orthorhombic Rb₂O₂ (rubidium peroxide) (space group Immm, no. 71)
functional: DD-r²SCANH with spin-orbit coupling
minimum direct energy gap less the fundamental gap with the dielectric-dependent hybrid DD-r²SCANH: 0.09 eV

tetragonal ZnCN₂ (zinc cyanamide) (space group I4̄2d, no. 122)
functional: r2SCAN
high-frequency dielectric constant ε_∞ (r2SCAN): 3.47